TaB (Cmcm) / DFT (r2SCAN) / product of bulk resistivity and electron mean free path 14.6 10⁻¹⁶ Ω m² / ρ0λ along the optimal transport axis 12.9 10⁻¹⁶ Ω m² / ρλ figure of merit along the least favorable axis 19.3 10⁻¹⁶ Ω m² / net transport spin polarization along the majority-spin direction 0.00 %
L21 MgNi2Sn / DFT (r2SCAN) / product of bulk resistivity and electron mean free path 8.2 10⁻¹⁶ Ω m² / ρ0λ along the optimal transport axis 8.2 10⁻¹⁶ Ω m² / ρλ figure of merit along the least favorable axis 8.2 10⁻¹⁶ Ω m² / net transport spin polarization along the majority-spin direction 0.00 %
Zr3GaO (Cmcm) / DFT (r2SCAN) / product of bulk resistivity and electron mean free path 18.1 10⁻¹⁶ Ω m² / ρ0λ along the optimal transport axis 9.5 10⁻¹⁶ Ω m² / ρλ figure of merit along the least favorable axis 53.0 10⁻¹⁶ Ω m² / net transport spin polarization along the majority-spin direction 0.00 %
Ca3Pt4Zn7 (C2/m) / DFT (r2SCAN) / product of bulk resistivity and electron mean free path 18.3 10⁻¹⁶ Ω m² / ρ0λ along the optimal transport axis 12.3 10⁻¹⁶ Ω m² / ρλ figure of merit along the least favorable axis 28.1 10⁻¹⁶ Ω m² / net transport spin polarization along the majority-spin direction 0.00 %